Calculated properties

With r²SCAN+rVV10, we obtain for the band of the O-H stretch of OH bonded to Hf and Si (one mode per cell) at the reacting site after the step Hf-O-H* + GaMe3 → Hf-O-GaMe2* + CH4 (earlier: HfCl4 binds at O-H and loses Cl as HCl, then H2O replaces the grafted group's Cl with OH, releasing HCl (three times)) on alpha-cristobalite SiO2 (101) surface carrying 4.9 × 10¹⁴ single silanols/cm² (1.6 nm² surface cell) (remark: the product may have lower forms) a mean length of the stretching bonds of 0.972 Å and a Cartesian force constant between the bond's two atoms (along the bond) of 45.0 eV/Å². Calculations on the band of the N-C stretch of CH3 bonded to N (mixed with the N-C stretch of CH2 bonded to C and N; C-C stretch of CH3 bonded to C; the higher in wavenumber of 2 such; one mode per cell) at the reacting site after the step O-H* + Hf(NEtMe)4 → O-Hf(NEtMe)3* + HNEtMe on OH/H-terminated Si(100)-(2×1) (one of each per dimer, all OH on the same side of the dimer row) (1.2 nm² surface cell) with DFT-PBEsol (remark: the product may have lower forms) yield a mean length of the stretching bonds of 1.451 Å. Calculations on the band of the antisymmetric Mo-O stretch of O bonded to Mo and Rh (one mode per cell) at the reacting site after the step MoO2Cl2 → MoO2Cl* + Cl* on bare Rh(111) surface (1.0 nm² surface cell) with r²SCAN+rVV10 (remark: the product may have lower forms) yield a mean length of the stretching bonds of 1.761 Å and a Cartesian force constant between the bond's two atoms (along the bond) of 31.4 eV/Å². Calculations on the band of the O-H stretch of OH bonded to two Hf (one mode per cell) at the reacting site before the step O-H* + O-HfCl3* → (O)2HfCl2* + HCl (earlier: HfCl4 binds at O-H and loses Cl as HCl; one surface proton had also moved) on hydroxylated m-HfO2(001) with 7.6 bridging OH/nm² (1.1 nm² surface cell) with r²SCAN+rVV10 yield a mean length of the stretching bonds of 0.961 Å and a Cartesian force constant between the bond's two atoms (along the bond) of 50.1 eV/Å². With DFT-PBEsol, we obtain for the band of the Ga-O stretch of O bonded to Ga and Si (mixed with the Si-O stretch of O bonded to Ga and Si; one mode per cell) at the reacting site after the step O-H* + SiMe3(NMe2) → O-SiMe3* + HNMe2 on saturated GaAs(110) with one Ga–OH bond per topmost Ga and one As–H bond per topmost As (1.4 nm² surface cell) (remark: the product may have lower forms) a mean length of the stretching bonds of 1.809 Å. Calculations on the band of the symmetric Ir-N stretch of NH2 bonded to two Ir (2 modes per cell) at the reacting site after the step N2H4 → NH2* + NH2* (N2H4 dissociates at its N-N bond) on bare Ir(111) surface (1.0 nm² surface cell) with r²SCAN+rVV10 (remark: the product may have lower forms) yield a mean length of the stretching bonds of 2.079 Å and a Cartesian force constant between the bond's two atoms (along the bond) of 8.8 eV/Å². Calculations on the band of the Si-N stretch of NH2 bonded to Si (3 modes per cell) at the reacting site before the step N-H* + RuCp2 → N-Ru(C5H5)* + CpH on β-phase Si3N4 (0001) surface with areal densities of 6.0 NH2/nm² and 6.0 NH/nm² (1.5 nm² surface cell) with r²SCAN+rVV10 yield a mean length of the stretching bonds of 1.728 Å and a Cartesian force constant between the bond's two atoms (along the bond) of 20.2 eV/Å². With r²SCAN+rVV10, we obtain for the band of the antisymmetric Hf-N stretch of N bonded to two C and Hf (mixed with the skeletal bend at N bonded to two C and Hf; rock of CH3 bonded to N; one mode per cell) at the reacting site after the step Hf(NMe2)4 → Hf(NMe2)3* + NMe2* on Ru(0001) with hcp-site O at one-quarter-monolayer coverage in a (2×2) arrangement (1.0 nm² surface cell) (remark: the product may have lower forms) a mean length of the stretching bonds of 2.063 Å, a Cartesian force constant between the bond's two atoms (along the bond) of 14.2 eV/Å² and a share of the named motion in the band of 30 %. With rev-vdW-DF2, we obtain for the band of the symmetric Mo-Si stretch of SiH bonded to three Mo (one mode per cell) at the reacting site after the step SiH3(NiPr2) → SiH3* + NiPr2* on bare Mo(110) surface (1.1 nm² surface cell) (remark: the product may have lower forms) a mean length of the stretching bonds of 2.542 Å. With HSE06-D3(BJ), we obtain for the band of the C-H stretch of CH3 bonded to N (the 6th highest in wavenumber of 6 such; one mode per cell) at the reacting site after the step Hf(NMe2)4 → Hf(NMe2)3* + NMe2* on bare AlN(10-10) surface (0.9 nm² surface cell) (remark: the product may have lower forms) a mean length of the stretching bonds of 1.131 Å. Calculations on the band of the Zr-O stretch of O bonded to two Zn and Zr (mixed with the symmetric Zn-O stretch of O bonded to two Zn and Zr; one mode per cell) at the reacting site after the step O-ZrCl3* + H2O → O-ZrCl2(OH)* + HCl (earlier: ZrCl4 binds at O-H and loses Cl as HCl) on amorphous InGaZnO4 with 6.9 OH per nm² (1.2 nm² cell) with r²SCAN+rVV10 (remark: one small patch, and a learned potential made the glass; other bonds also changed, which the equation doesn't show; the product may have lower forms) yield a mean length of the stretching bonds of 1.949 Å, a Cartesian force constant between the bond's two atoms (along the bond) of 16.9 eV/Å² and a share of the named motion in the band of 62 %. Calculations on the band of the Mo-O stretch of O bonded to Mo (one mode per cell) at the reacting site after the step MoO2Cl2 → MoO2Cl* + Cl* on bare rutile SnO2(110) (1.3 nm² cell) with r²SCAN+rVV10 (remark: the product may have lower forms) yield a mean length of the stretching bonds of 1.663 Å and a Cartesian force constant between the bond's two atoms (along the bond) of 53.4 eV/Å². Calculations on the band of the antisymmetric Ga-N stretch of N bonded to three Ga and Mo (the 3rd highest in wavenumber of 3 such; one mode per cell) at the reacting site after the step MoO2Cl2 → MoO2Cl* + Cl* on bare GaN(10-10) (1.0 nm² cell) with rev-vdW-DF2 (remark: the product may have lower forms) yield a mean length of the stretching bonds of 2.030 Å. Calculations on the band of the C-O stretch of CO bonded to Mo (the highest in wavenumber of 3 such; one mode per cell) at the reacting site after the step Mo(CO)6 → Mo(CO)5* + CO* on bare W(110) surface (1.1 nm² surface cell) with rev-vdW-DF2 (remark: the product may have lower forms) yield a mean length of the stretching bonds of 1.151 Å. Calculations on the band of the symmetric Ge-F stretch of F bonded to two Ge (6 modes per cell) on fluorinated rutile GeO2(110), with 5.6 terminal F and 5.6 bridging F per nm² (1.1 nm² cell) with DFT-PBEsol yield a mean length of the stretching bonds of 1.929 Å. With r²SCAN+rVV10, we obtain for the band of the Mo-Cl stretch of Cl bonded to Mo (one mode per cell) at the reacting site after the step MoO2Cl2 → MoO2Cl* + Cl* on bixbyite In2O3(111), clean surface (1.8 nm² surface cell) (remark: other bonds also changed, which the equation doesn't show; the product may have lower forms) a mean length of the stretching bonds of 2.248 Å. With rev-vdW-DF2, we obtain for the band of the S-H stretch of weakly hydrogen-bonded SH2 bonded to Zn (the 3rd highest in wavenumber of 4 such; one mode per cell) on zinc-blende ZnS(110) with 1 ML of H2S (one per surface Zn), one-third dissociated into SH and H (1.2 nm² surface cell) a mean length of the stretching bonds of 1.385 Å. With r²SCAN+rVV10, we obtain for the band of the symmetric C-H stretch of CH3 bonded to C (one mode per cell) at the reacting site after the step O-H* + Si(nPr)Cl3 → O-Si(nPr)Cl2* + HCl on hydroxylated α-Al2O3(0001) surface with 15.3 bridging OH groups per nm² (1.4 nm² surface cell) (remark: the product may have lower forms) a mean length of the stretching bonds of 1.096 Å and a Cartesian force constant between the bond's two atoms (along the bond) of 29.1 eV/Å².